First-principles data

Q: What does DFT (r2SCAN) give for As4 Hg2 Si1 Sn1 (space group #82) (+2% biaxial strain parallel to (001), zero out-of-plane strain)?
A: The calculated band gap is 0.0 eV.